Computed values

When splitting of CH2C(O)CHCHCHCHCH* into co-products CH2C(O)CHCHCH* and C2H2* on the (110) face of molybdenum is calculated with optB88-vdW//rev-vdW-DF2 (remark: not checked against measurements), the reaction energy (each species adsorbed separately) is -0.88 eV.
We ran rev-vdW-DF2 on CH3C(C)C(C)CH3* + O* -> CH3C(C)C(C)CH2* + OH* on Ru (10-11) (remark: not checked against measurements) and found that its reaction energy (each species adsorbed separately) is 0.68 eV.
When the reaction O-H* + Hf(NMe2)4 → O-Hf(NMe2)3* + HNMe2 (Hf(NMe2)4 = tetrakis(dimethylamido)hafnium) at a full inhibitor layer of (3-aminopropyl)triethoxysilane (bound by APTES + H* → SiC7H18NO2* + C2H6O; 1.4 per nm²), less one molecule per cell, on a-SiO2 with an OH site density of 4.1 sites/nm² (1.45 nm² cell) is calculated with HSE06-D3(BJ)//r²SCAN+rVV10 (remark: not checked against measurements; one patch of a glass that a learned potential made; the slab has a lower form), the reaction energy (from the separated reactants to the adsorbed products) is -2.21 eV and the reaction energy (from the separated reactants to the separated products) is -1.89 eV.